When Y2Hf2N3 (010) (#12) (8.4 Å film) is calculated with DFT (PBEsol), the vacuum work function is 3.01 eV.

We ran BEEF-vdW on Mn4RhCo3 (100) (#139) (8.1 Å film) and found that its vacuum work function is 4.73 eV.

We ran WC on WPt5 (100) (#65) (5.8 Å film) and found that its vacuum work function is 5.16 eV.

We ran hybrid DFT (HSE06) on Cs2TaBr2I4 (110) (#12) (12.9 Å film) and found that its vacuum work function is 3.85 eV.

We ran DFT (PBEsol) on a (100) slab of MoFePtNi (about 7 Å thick, with Mn for the outermost Fe) and found that its vacuum work function is 4.64 eV.

When a (100) slab of Fe3Ir (about 8 Å thick ({0001} on the underlying hexagonal axes)) is calculated with HISS (remark: doubtful), the vacuum work function is 4.79 eV.

When Ru2Co2CuAl5 (110) (#123) (6.3 Å film) is calculated with hybrid DFT (HSE06), the vacuum work function is 4.76 eV.

We ran r2SCAN+rVV10 on Ni3Cu5In4 (10-10) (#164) (11.1 Å film) and found that its vacuum work function is 4.53 eV.